Calculated properties

Task: estimate the optPBE-vdW result for cubic CoCuP [F4̄3m, no. 216].
Answer: B_0 155 GPa

Q: What does r²SCAN give for orthorhombic Ga₄AlB₃N₈ [Pmm2, no. 25]?
A: The cell volume per atom is 9 A^3/atom.

Task: estimate the GGA-PBEsol result for orthorhombic In₄AlN₄Sb [Imm2, no. 44].
Answer: cell volume per atom 17 A^3/atom

Task: estimate the GGA-PBEsol result for hexagonal Li₃PdGa₂Al₃ [P6̄2m, no. 189].
Answer: mass density 4.232 g cm⁻³, mean NN distance 2.647 angstrom, a 7.401 angstrom, cell length c 2.875 angstrom and average nearest-neighbor distance at the 11-coordinate Li site 2.821 angstrom

Task: estimate the PBEsol+DMFT result for orthorhombic Ta₂RuPt [Cmmm, no. 65] (uniaxially strained by -1.6% along [001]).
Answer: maximum dynamically screened moment of a d shell in the paramagnetic state 0.035 μ_B, largest instantaneous d-shell magnetic moment 1.486 μ_B and quasiparticle mass enhancement 1.027

Q: What does r²SCAN give for cubic V₆SnPb [Pm3̄, no. 200] (at the lattice parameters of V₆AlSn)?
A: The Poisson's ratio (Voigt–Reuss–Hill average) is 0.435.

Task: estimate the r²SCAN result for InAuAs2 [C2/m] (+0.8% biaxial strain in the (001) plane).
Answer: cell volume per atom 23 A^3/atom

Q: What does r²SCAN give for 10H-ZnS [P63mc] (+2.25% shear strain between [11-20] and [1-100])?
A: The E_strained − E_unstrained is 1.042 meV atom⁻¹ and the τ is 0.773 GPa.

Task: estimate the GGA-PBEsol result for tetragonal Cu₂GaAlS₄ [I4̄, no. 82] (uniaxially strained by -1.5% along [110]).
Answer: CBM effective mass 0.18 m_e

Experimentally, Li2O (Fm-3m) has a band gap of 8.0 eV (single crystal).
Q: What does optB88-vdW give for Li2O [Fm-3m]?
A: The calculated band-gap energy is 5.2 eV.

Task: estimate the r²SCAN result for K2NiF4-type distrontium ruthenate (external pressure of 15 GPa).
Answer: calculated band-gap energy 0.0 eV

Q: What does r²SCAN+rVV10 give for TaMnSe5 [P21/m] (remark: not the ground state)?
A: The density of states N(E) averaged over approximately E_F ± 0.4 eV is 0.278 states/eV per atom, the spin polarisation in the vicinity of the Fermi level is 65.48 % and the maximum local spin moment is 3.791 μ_B.

Task: estimate the PET-OMat-S (machine-learned potential) result for monoclinic La₄CuO₇ [C2/m, no. 12].
Answer: cell volume per atom 15 A^3/atom

Q: What does r²SCAN+rVV10 give for tetragonal Ti₂VSn [P4₂/mmc, no. 131]?
A: The total magnetic moment per atom is 0.0 μB per atom.

Task: estimate the LAK result for MoSi2-type Ti₂Pd [I4/mmm, no. 139] (+1.5% strain along the [001] axis, no transverse cell relaxation).
Answer: density of states N(E) averaged over approximately E_F ± 0.2 eV 0.610 states/eV per atom and ⟨v_F⟩ 4.414 10⁵ m/s

Task: estimate the r²SCAN+rVV10 result for rhombohedral Ni₂AsI [R3m, no. 160] (external pressure of 0.5 GPa).
Answer: volume change -1.268 %

Task: estimate the r²SCAN result for Bi2SeO6 [Cmce].
Answer: E_form -1.0 eV/atom

Q: What does PET-OMat-S (machine-learned potential) give for tetragonal Ti₂RuNi₂Ag₅ [P4/mmm, no. 123]?
A: The B_0 is 118 GPa.

Task: estimate the r²SCAN result for Mo3Pd [Pm-3n] (on the lattice of Nb3Pd).
Answer: B_0 145 GPa

Q: What does r²SCAN+rVV10 give for triclinic C₁₆H₁₄IN₃O₂ [P1, no. 1] (remark: doubtful)?
A: The harmonic mean of the directional hole effective masses is 6.316 m_e.

Q: What does HSE06 give for rhombohedral Ga₄Al₂PSb₅ [R3, no. 146] (biaxially strained by -3% in the (101̄0) plane)?
A: The calculated minimum direct band gap is 0.527 eV, the E_strained − E_unstrained is 20.58 meV atom⁻¹ and the mean biaxial stress (tension positive) is -3.936 GPa.

Q: What does HSE06+D3 give for triclinic C₁₀H₁₂N₄O₅Se [P1, no. 1]?
A: The calculated band-gap energy is 4.1 eV.

Q: What does HISS+SOC give for monoclinic C₂Br₃N [P2₁/c, no. 14] (external pressure of 1.5 GPa)?
A: The calculated band-gap energy is 5.0 eV.

Task: estimate the MS2 result for rhombohedral Nb₂VN₃ [R32, no. 155] (uniaxially strained by +0.8% along [11̄00]).
Answer: calculated band-gap energy 0.0 eV

Task: estimate the evGW@r²SCAN result for trigonal CsHgAlCl₆ [P312, no. 149].
Answer: calculated minimum direct band gap 6.179 eV

In experiments on BaTiO3 (P4mm), the electron mass is 6.5 m_e (n-type).
Task: estimate the revTPSS result for BaTiO3 [Amm2] (+3% shear strain between [010] and [100]) (remark: doubtful).
Answer: CBM effective mass 0.58 m_e

Q: What does MS-B86bl give for tetragonal Ta₂Cr₃ [I4/mmm, no. 139] (at the lattice parameters of V₂Cr₃)?
A: The calculated band-gap energy is 0.0 eV.

Task: estimate the r²SCAN+rVV10 result for Hf2AlO [P63/mmc].
Answer: density of states N(E) averaged over approximately E_F ± 0.2 eV 0.458 states/eV per atom

Q: What does HSE06 give for tetragonal KNaTlPO₄ [I4̄, no. 82]?
A: The cell volume per atom is 16 A^3/atom.

Q: What does MACE-MPA-0 (machine-learned potential) give for trigonal Sc₆C [P3̄1m, no. 162]?
A: The elastic stiffness coefficient c44 is 16.93 GPa, the Poisson's ratio (Voigt–Reuss–Hill average) is 0.276, the polycrystalline longitudinal elastic wave velocity v_l is 5.076 km s⁻¹, the v_t (polycrystal) is 2.822 km s⁻¹ and the Debye temperature from elastic constants is 335.3 K.

Q: What does TASK give for tetragonal Sc₂ZrPd [P4/mmm, no. 123] (biaxially strained by -1% in the (001) plane) (remark: doubtful: the average over energy may be far from the value at the Fermi level itself, and can even change the other way)?
A: The density of states N(E) averaged over approximately E_F ± 0.2 eV is 0.996 states/eV per atom.

Q: What does r²SCAN give for tetragonal GdNiO₂ [P4/mmm, no. 123] (external pressure of 4 GPa)?
A: The density of states N(E) averaged over approximately E_F ± 0.2 eV is 0.120 states/eV per atom, the spin polarisation in the vicinity of the Fermi level is 70.33 % and the maximum local spin moment is 6.761 μ_B.